DFT results

rhombohedral praseodymium aluminate (No. 167) / G₀W₀@r2SCAN (remark: 4f levels left out) / computed least direct gap by G0W0, before the exciton 6.48 eV
MgSnO3 (R3c), gap: G0W0 / G₀W₀@r2SCAN / computed least direct gap by G0W0, before the exciton 5.06 eV
tetragonal Hf3SiO8 (No. 121), gap: G0W0 / G₀W₀@r2SCAN / computed least direct gap by G0W0, before the exciton 7.19 eV
rhombohedral Ba3Sc4O9 (No. 166) / G₀W₀@r2SCAN / computed least direct gap by G0W0, before the exciton 5.79 eV
orthorhombic SrDy2O4 (No. 62) / G₀W₀@r2SCAN (remark: 4f levels left out) / computed least direct gap by G0W0, before the exciton 5.99 eV
hexagonal RbScO2 (No. 194), gap: G0W0 / G₀W₀@r2SCAN / computed least direct gap by G0W0, before the exciton 6.45 eV
Hf2(PO4)2(SeO4) (Pc) / G₀W₀@r2SCAN / computed least direct gap by G0W0, before the exciton 7.08 eV
spinel zinc indate / G₀W₀@r2SCAN / computed least direct gap by G0W0, before the exciton 3.36 eV
rock-salt SrTe (Fm-3m) / G₀W₀@r2SCAN / computed least direct gap by G0W0, before the exciton 4.11 eV
monoclinic LiInGe2O6 (No. 15) / G₀W₀@r2SCAN / computed least direct gap by G0W0, before the exciton 5.51 eV
triclinic AuSeO3 (No. 2) / G₀W₀@r2SCAN / computed least direct gap by G0W0, before the exciton 3.37 eV
tetragonal Sr2MgGe2O7 (No. 113) / G₀W₀@r2SCAN / computed least direct gap by G0W0, before the exciton 6.75 eV
Pm2O3 (Ia-3) / G₀W₀@r2SCAN (remark: 4f levels left out) / computed least direct gap by G0W0, before the exciton 5.68 eV
orthorhombic RbScF4 (No. 59), gap: G0W0 / G₀W₀@r2SCAN / computed least direct gap by G0W0, before the exciton 11.43 eV
α-strontium aluminate / G₀W₀@r2SCAN / computed least direct gap by G0W0, before the exciton 7.47 eV
CaFe2O4-type CaCo2O4 / G₀W₀@r2SCAN / computed least direct gap by G0W0, before the exciton 1.99 eV
perovskite praseodymium scandate / G₀W₀@r2SCAN (remark: 4f levels left out) / computed least direct gap by G0W0, before the exciton 6.87 eV
monoclinic SrSiN2 (No. 14) / G₀W₀@r2SCAN / computed least direct gap by G0W0, before the exciton 4.73 eV
pseudowollastonite-type SrGeO3 (C2/c), gap: G0W0 / G₀W₀@r2SCAN / computed least direct gap by G0W0, before the exciton 6.49 eV
BiTa3O9 (P21/m) / G₀W₀@r2SCAN / computed least direct gap by G0W0, before the exciton 4.61 eV
elpasolite K2NaScF6 / G₀W₀@r2SCAN / computed least direct gap by G0W0, before the exciton 11.63 eV
Na3NdBr6 (R-3), gap: G0W0 / G₀W₀@r2SCAN (remark: 4f levels left out) / computed least direct gap by G0W0, before the exciton 7.43 eV